Task: estimate the AM05 result for InCdPS(11-20) surface in No. 160 (thickness t = 8.3 Å).
Answer: surface energy γ 0.50 J/m²

Task: estimate the r2SCAN result for AuTi4C2Sb(11-20) surface in No. 187 (thickness t = 7.8 Å).
Answer: surface energy γ 1.79 J/m²